First-principles data

We ran phonons at Γ and the response to a field (r2SCAN) on MgBeSi2Sb4 (I-4) and found that its static permittivity entered in the AMSET transport calculation is 13.0 and its effective polar optical phonon energy ħω_po is 34 meV.

When Pb₃CdSe₄ (R3̄m) is calculated with phonons at Γ and the response to a field (r2SCAN+rVV10), the static permittivity entered in the AMSET transport calculation is 101.8 and the effective polar optical phonon energy ħω_po is 19 meV.

We ran phonons at Γ and the response to a field (r2SCAN+U) on Tl₂TiO₃ (Pnma) and found that its static permittivity entered in the AMSET transport calculation is 13.8 and its effective polar optical phonon energy ħω_po is 38 meV.

When CuZn₂AlS₄ (I4̄2m) (temperature: 300, carriers: electrons, doping: 19) is calculated with phonons at Γ and the response to a field (r2SCAN+rVV10), the static permittivity entered in the AMSET transport calculation is 8.2 and the effective polar optical phonon energy ħω_po is 43 meV.

When Mg3TeSe2 (Cc) is calculated with phonons at Γ and the response to a field (r2SCAN+rVV10), the static permittivity entered in the AMSET transport calculation is 6.9 and the effective polar optical phonon energy ħω_po is 40 meV.

We ran phonons at Γ and the response to a field (r2SCAN+rVV10) on KLiTe (P4/nmm) and found that its static permittivity entered in the AMSET transport calculation is 7.6 and its effective polar optical phonon energy ħω_po is 24 meV.

When Sr4Se3S (R-3m) is calculated with phonons at Γ and the response to a field (r2SCAN+rVV10), the static permittivity entered in the AMSET transport calculation is 10.2 and the effective polar optical phonon energy ħω_po is 28 meV.

When Cu2InAlO4 (P-3m1) is calculated with phonons at Γ and the response to a field (r2SCAN), the static permittivity entered in the AMSET transport calculation is 9.2 and the effective polar optical phonon energy ħω_po is 73 meV.